Calculated properties

At the PBEsol level, a (112̄0)-oriented VNbC₂ surface (P6̄m2, no. 187) (7.6 Å film) shows a work function Φ of 3.9 eV.

At the LDA level, substitutional Al on the C site (AlC) (next to 1 C) in Si₃C₅ (P4̄3m, no. 215) (1 in 40) (remark: doubtful: the moment doesn't fit the electron count, so bands are partly filled on this k-mesh) shows a total spin magnetic moment of the cell of 0.777 μ_B and a largest local magnetic moment (spin contribution) of 0.071 μ_B.

At the PBEsol level, substitutional Al on the Zn site (AlZn) (site 3 of 3) in Zn₃In₂O₆ (R3m, no. 160) (16.7% Al) shows a unit cell dimension a of 3.350 Å, a cell length c of 42.32 Å, an average of the 4 shortest interatomic distances from the doping site of 1.906 Å and a volume change per atom of -1.482 %.

According to PBE, a (100)-oriented PtNiGeSi surface (P2₁, no. 4) (14.6 Å film) has a mean nearest-neighbour (NN) spacing of 2.413 Å, a distance between the top and bottom atomic planes of the slab of 13.18 Å and a shortest interatomic distance of 2.357 Å.